Simulation summary

Calculations on a Ga atom (bonded to 4 O; 2.89 Å from the defect) at an O vacancy holding two H (charge +2; as one H on metal and a hydroxyl; the missing O was bonded to 2 In, 1 Ga and 1 Zn; nearest metals In at 2.0 Å, Zn at 2.1 Å, Ga at 2.3 Å, In at 2.8 Å and Zn at 3.2 Å) in amorphous InGaZnO₄ (a-InGaZnO₄) with HSE06 on r²SCAN geometries (remark: such values missed their lab check; a learned potential made the glass) yield a ⁷¹Ga QCC (C_Q) of -14.5 MHz.
With r²SCAN with semicore states, we obtain for a Ga atom (bonded to 4 O at 1.83 to 1.91 Å) in amorphous In-Ga oxide (In:Ga = 1:2) (defect-free, quenched sample 2) (remark: such values missed their lab check; a learned potential made the glass) a ⁷¹Ga QCC (C_Q) of -16.8 MHz.
With r²SCAN, we obtain for a Ga atom (bonded to 4 O; to 5 O without the defect; 3.36 Å from the defect) at interstitial H (charge +1; as a hydroxyl; nearest metals Zn at 2.4 Å, Ga at 2.5 Å, Zn at 2.6 Å, Zn at 2.8 Å and Zn at 2.9 Å) in amorphous In-Ga-Zn-O (In:Ga:Zn = 1:3:6) (remark: such values missed their lab check; a learned potential made the glass; the sign means little, as η is near 1) a ⁷¹Ga QCC (C_Q) of 11.4 MHz and a η (EFG) of 0.95.
Calculations on a Ga atom (bonded to 4 O; 3.86 Å from the defect) at an O vacancy holding one H (charge +1; as H on metal; the missing O was bonded to 2 Ga and 1 Zn; nearest metals Ga at 1.7 Å, Zn at 1.9 Å, Ga at 2.1 Å, Ga at 2.9 Å and In at 3.5 Å) in amorphous In-Ga-Zn-O (In:Ga:Zn = 1:3:2) with r²SCAN (remark: such values missed their lab check; a learned potential made the glass) yield a ⁷¹Ga QCC (C_Q) of 10.9 MHz and a η (EFG) of 0.47.
With r²SCAN with semicore states, we obtain for a Ga atom (bonded to 4 O at 1.77 to 1.90 Å) in amorphous In-Ga oxide (In:Ga = 1:1) (defect-free, quenched sample 4) (remark: such values missed their lab check; a learned potential made the glass) a ⁷¹Ga QCC (C_Q) of -23.3 MHz.
Calculations on a Ga atom (bonded to 6 O; 3.27 Å from the defect) at an O vacancy holding two H (charge +2; as one H on metal and a hydroxyl; the missing O was bonded to 3 Ga; nearest metals Ga at 1.8 Å, Ga at 1.8 Å, Ga at 2.6 Å, Ga at 3.1 Å and Ga at 3.5 Å) in amorphous Ga₂O₃ (a-Ga₂O₃) with r²SCAN (remark: such values missed their lab check; a learned potential made the glass) yield a ⁷¹Ga QCC (C_Q) of 7.3 MHz and a η (EFG) of 0.39.
With r²SCAN, we obtain for a Ga atom (bonded to 5 O; 4.00 Å from the defect) at interstitial H (charge -1; as H on metal; nearest metals In at 1.8 Å, Zn at 1.9 Å, In at 2.7 Å, Zn at 2.8 Å and Zn at 3.6 Å) in amorphous In-Ga-Zn oxide (In:Ga:Zn = 5:1:3) (remark: such values missed their lab check; a learned potential made the glass; usually not the lowest form at this charge) a ⁷¹Ga QCC (C_Q) of -25.5 MHz and a η (EFG) of 0.28.
With r²SCAN, we obtain for a Ga atom (neighbours O at 1.94, 1.96, 1.99 and 1.99 Å; H at 1.60 Å; nearest metal Ga at 2.96 Å; 1.6 Å from the defect) at interstitial H (charge -1; as H on metal; nearest metals Ga at 1.6 Å, In at 2.5 Å, Ga at 3.0 Å, Ga at 3.2 Å and Ga at 3.5 Å) in a-InGaO (In:Ga = 1:5) (remark: such values missed their lab check; a learned potential made the glass; usually not the lowest form at this charge; the sign means little, as η is near 1) a ⁷¹Ga QCC (C_Q) of -28.3 MHz and a η (EFG) of 1.
With LAK on r²SCAN geometries, we obtain for a Ga atom (bonded to 5 O; 2.75 Å from the defect) at an O vacancy (charge +2; the missing O was bonded to 1 Ga and 3 Zn; nearest metals Zn at 2.2 Å, Zn at 2.4 Å, Ga at 2.7 Å, Zn at 2.9 Å and In at 3.5 Å) in amorphous In-Ga-Zn-O (In:Ga:Zn = 1:2:1) (remark: such values missed their lab check; a learned potential made the glass; the sign means little, as η is near 1) a ⁷¹Ga QCC (C_Q) of 16.4 MHz.
Calculations on a Ga atom (bonded to 4 O; 3.20 Å from the defect) at interstitial H (charge -1; as H on metal; nearest metals Zn at 1.7 Å, Zn at 1.7 Å, Ga at 2.5 Å, Zn at 3.0 Å and Ga at 3.2 Å) in amorphous In-Ga-Zn oxide (In:Ga:Zn = 1:1:2) with r²SCAN (remark: such values missed their lab check; a learned potential made the glass; usually not the lowest form at this charge) yield a ⁷¹Ga QCC (C_Q) of -11.8 MHz and a η (EFG) of 0.55.
With r²SCAN, we obtain for a Ga atom (bonded to 5 O at 1.87 to 2.00 Å) in amorphous In-Ga-Zn oxide (In:Ga:Zn = 4:1:1) (defect-free, quenched sample 3) (remark: such values missed their lab check; a learned potential made the glass) a ⁷¹Ga QCC (C_Q) of 14.5 MHz and a η (EFG) of 0.77.
With HSE06 on r²SCAN geometries, we obtain for a Ga atom (bonded to 4 O; 3.78 Å from the defect) at interstitial H (charge +1; as a hydroxyl; nearest metals Zn at 2.5 Å, In at 2.6 Å, Ga at 2.6 Å, In at 3.3 Å and Ga at 3.4 Å) in amorphous In-Ga-Zn-O (In:Ga:Zn = 4:2:3) (remark: such values missed their lab check; a learned potential made the glass; includes a lasting rearrangement of the glass) a ⁷¹Ga QCC (C_Q) of 14.0 MHz.
Calculations on a Ga atom (bonded to 5 O and 1 H; to 5 O without the defect; 1.76 Å from the defect) at interstitial H (charge -1; as H on metal; nearest metals Ga at 1.7 Å, Ga at 1.8 Å, Ga at 3.2 Å, Ga at 3.3 Å and Ga at 3.6 Å) in a-GaZnO (Ga:Zn = 2:1) with HSE06 on r²SCAN geometries (remark: such values missed their lab check; a learned potential made the glass; usually not the lowest form at this charge; includes a lasting rearrangement of the glass) yield a ⁷¹Ga QCC (C_Q) of 11.2 MHz.
With r²SCAN, we obtain for a Ga atom (bonded to 4 O at 1.83 to 1.87 Å) (the lower in coupling of 2 such) in a-GaZnO (Ga:Zn = 1:1) (quenched, defect-free, sample ID 1) (remark: such values missed their lab check; a learned potential made the glass) a ⁷¹Ga QCC (C_Q) of -14.0 MHz and a η (EFG) of 0.65.
Calculations on a Ga atom (bonded to 4 O at 1.85 to 1.97 Å) in a-GaZnO (Ga:Zn = 5:1) (quenched, defect-free, sample ID 1) with HSE06 on r²SCAN geometries (remark: such values missed their lab check; a learned potential made the glass; the sign means little, as η is near 1) yield a ⁷¹Ga QCC (C_Q) of -17.3 MHz.
With r²SCAN, we obtain for a Ga atom (neighbours O at 1.80, 1.85, 1.85 and 1.87 Å; nearest metal Ga at 2.93 Å; 3.14 Å from the defect) at interstitial H (charge +1; as a hydroxyl; nearest metals Zn at 2.3 Å, Ga at 2.4 Å, Ga at 2.8 Å, Zn at 3.0 Å and Zn at 3.1 Å) in amorphous Ga-Zn oxide (Ga:Zn = 1:2) (remark: such values missed their lab check; a learned potential made the glass; includes a lasting rearrangement of the glass; the sign means little, as η is near 1) a ⁷¹Ga QCC (C_Q) of 9.1 MHz and a η (EFG) of 0.93.
With r²SCAN, we obtain for a Ga atom (bonded to 4 O; 2.89 Å from the defect) at an O vacancy holding two H (charge 0; as two H on metals; the missing O was bonded to 1 In and 2 Ga; nearest metals Ga at 1.8 Å, In at 2.2 Å, Ga at 2.5 Å, Ga at 2.9 Å and Ga at 3.5 Å) in a-InGaO (In:Ga = 3:1) (remark: such values missed their lab check; a learned potential made the glass) a ⁷¹Ga QCC (C_Q) of 11.1 MHz and a η (EFG) of 0.76.